According to r²SCAN on HSE06 geometries, Sn on In's site next to a vacancy of In in InGaZnO4 (space group P2/m) (Ga and Zn ordered in rows, charge -1, spin 1/2, on the In site with 6 O at a mean 2.19 Å and the In site with 6 O at a mean 2.19 Å, about C1 symmetry, nucleus: In with 6 O at 2.09 to 2.26 Å, 2.23 Å from the atom with the most spin) has a quadrupole coupling eQVzz/h of ¹¹⁵In of 146 MHz and a net spin on the atom (in its Voronoi cell) of -0.006 electrons.
At the r²SCAN on HSE06 geometries level, a nearest-neighbor F_i–H_i pair in cubic In2O3 (charge +1, spin 1/2, about C1 symmetry, nucleus: In with 5 O at 2.10 to 2.21 Å and 1 F at 2.14 Å, 4.38 Å from the atom with the most spin) (remark: the defect's images may have set the spin's place) shows a quadrupole coupling eQVzz/h of ¹¹⁵In of 223 MHz and a net spin on the atom (in its Voronoi cell) of 0.001 electrons.